DFT results

- one adsorbed Rh atom at an A-type step (square microfacet) of Rh(111) with an alternating Rh–Co step edge: transition-state theory on r²SCAN+rVV10 with PBEsol's prefactor (remark: this method missed its lab check on barriers; the added element's arrangement is assumed; only a scale, as the barrier is under 3 kT) rate per path of hopping on the terrace (250 °C) 1.5e+11 s⁻¹, rate per path of hopping on the terrace (400 °C) 2.8e+11 s⁻¹
- the gas-phase reaction GaCl2(dmp) → GaCl2 + dmp, dmp: 3-dimethylaminopropyl: PBE0-D3(BJ) Ga-C distance to the leaving ligand in the reactant 1.966 Å, Ga-N distance to the leaving ligand in the reactant 2.122 Å, total Wiberg-Mayer bond order to the leaving ligand 1.23, Bader charge on the leaving ligand in the reactant -0.24 e, electronic dissociation energy to unrelaxed fragments 456 kJ/mol
- the gas-phase dissociative electron attachment e⁻ + TeO2Br → TeO2⁻ + Br: PBE0-D3(BJ)//ωB97X-D3(BJ) (remark: not checked against measurements) thermochemical threshold energy at 0 K -1.32 eV
- surface reaction NH₃* + O* ⟶ NH₂* + OH* on the W(110) slab: rev-vdW-DF2 (remark: this method missed its lab check; a lower minimum lies just before the saddle) activation barrier from the separately adsorbed reactants 0.99 eV
- amorphous Al₂O₃ with 7.2 F/nm², ligand transfer F* + SiHCl(CH3)2 → Cl* + SiHF(CH3)2, which hands Cl to a top Al atom (originally bonded to 2 O and 2 F), 1.11 nm² cell: RPBE//r²SCAN+rVV10 (remark: not checked against measurements; one patch of a glass that a learned potential made; the surface is metastable, as it has a lower form) adsorption energy before reaction (negative if bound) -0.05 eV, reaction energy (from the separated reactants to the separated products) -0.04 eV, reaction energy (from the separated reactants to the adsorbed products, before desorption) 0.23 eV, desorption energy of the gaseous product -0.27 eV
- amorphous In-Ga oxide (In:Ga = 1:1), In atom (neighbours O at 2.08, 2.10, 2.20, 2.21, 2.24 and 2.35 Å; nearest metal In at 3.15 Å; 4.95 Å from the defect) at an O vacancy (charge +1; the missing O was bonded to 3 Ga; nearest metals Ga at 1.9 Å, Ga at 2.2 Å, Ga at 2.2 Å, Ga at 3.3 Å and In at 3.3 Å): LAK on r²SCAN geometries (remark: not checked against measurements; a learned potential made the glass; it may ionize in a larger cell; the isotropic part lacks core polarization; this form is never the stable one in HSE06) isotropic ¹¹⁵In hyperfine coupling 121 MHz, principal ¹¹⁵In hyperfine value (smallest in size) 117 MHz, principal ¹¹⁵In hyperfine value (middle in size) 118 MHz, principal ¹¹⁵In hyperfine value (largest in size) 128 MHz
- the gas-phase reaction AlHI2 → AlHI + I: a collision-limit estimate on ωB97M(2)//PBE0-D3(BJ) (remark: not checked against measurements) log10 of an upper bound on the high-pressure rate constant in s⁻¹ (200 °C) -20.9, log10 of an upper bound on the high-pressure rate constant in s⁻¹ (300 °C) -14.3, log10 of an upper bound on the high-pressure rate constant in s⁻¹ (400 °C) -9.7
- gaseous Ni(CH3)Cp: PBE0-D3(BJ)//ωB97X-D3(BJ) (remark: the singlet is spin-contaminated, so the true gap may be twice this) energy of the singlet relative to the triplet 38.9 kJ/mol
- pristine (111) facet of Pt, ordered monolayer of the thiol C8H18S (R-SH → RS* + ½ H2, R = octyl), 4.28 molecules per nm², 2 per cell: r²SCAN+rVV10 on rev-vdW-DF2 geometries (remark: this kind of calculation missed its lab check; such changes were mostly too negative) change in work function on coating -2.21 eV
- a-SiO₂ (4.1 OH/nm²), (cyclopentadienyl)tris(dimethylamido)hafnium adsorbed on a full inhibitor layer of bis(dimethylamino)dimethylsilane (bound by SiMe2(NMe2)2 + H* → SiC4H12N* + C2H7N; 2.1 per nm²), 1.45 nm² cell: r²SCAN+rVV10 (remark: one patch of a glass that a learned potential made; the slab has a lower form) shortest distance from the molecule's H to an inhibitor's H 2.27 Å, height of the precursor's Hf above the undisturbed layer's top heavy atom 1.7 Å, net Bader charge of the adsorbed molecule 0.00 e
- HfCl₄ adsorbed on amorphous HfO₂ with 6.7 F per nm², coverage 0.84 per nm², intact: r²SCAN+rVV10 (remark: not checked against measurements; one small patch, and a learned potential made the glass; the surface is metastable, as it has a lower form; a bond of the surface opens) adsorption energy (negative if bound) -1.95 eV
- gas-phase reaction NbH5 + H2O → NbH4(OH) + H2: ωB97M(2)//PBE0-D3(BJ) (remark: not checked against measurements) reaction enthalpy at 298 K -198.8 kJ/mol